β-Si3N4, defect pair of O incorporated on the N sublattice and a Si antisite on the N site, charge -2, on the N site with 3 Si at 1.73 to 1.74 Å, atom: N with 3 Si at 1.68 to 1.90 Å, 2.4 Å from the defect | r2SCAN | ground-state q_Bader(N) -2.28 e | change in N Bader charge relative to the perfect crystal 0.03 e